Computed values

HSE06 on r2SCAN geometries predicts that an O atom (neighbours Ga at 1.83 Å (which has 4 O), Ga at 1.88 Å (4 O), Zn at 1.97 Å (4 O); 2.42 Å from the defect) at interstitial H (charge 0; as H on metal; nearest metals Zn at 1.7 Å, Zn at 2.7 Å, Zn at 2.8 Å, Ga at 2.9 Å and Zn at 3.0 Å) in amorphous InGaZnO4 (remark: a learned potential made the glass; this form is never the stable one in HSE06) has a s-orbital spin population in the atom's PAW sphere of 0.008 electrons and a p-electron spin moment of the atom within its PAW sphere of 0.075 electrons.